Calculated properties

| Formula | Space group | Case | Method | Remark | Result |
|---|---|---|---|---|---|
| tetragonal PdAuSn | I4mm | lattice parameters set to AgAuSn values | HSE06 | - | density of states N(E) averaged over approximately EF ± 0.2 eV 0.357 states/eV per atom |
| trigonal VNb₂ | P3̄m1 | - | PBEsol | doubtful | Fermi velocity averaged over the Fermi surface 2.998 10⁵ m/s |
| tetragonal TaPd₂Ni | P4/mmm | - | PET-OMat-S (machine-learned potential) | - | c44 40.92 GPa; ν_VRH 0.396 |
| orthorhombic Ga₃AlNAs₃ | Amm2 | - | HSE06 | - | density of states N(E) averaged over approximately EF ± 0.2 eV 0.051 states/eV per atom |